Calculated properties

Calculations on a (110) film of FrTlCl3 (about 8 Å thick, with I for the outermost Cl) with HSE06 yield a calculated minimum direct energy gap of 1.282 eV.

Calculations on a (11-20) slab of Ti2O3 (with a thickness of about 8 Å) with HSEsol (remark: doubtful) yield a calculated minimum direct energy gap of 0.456 eV.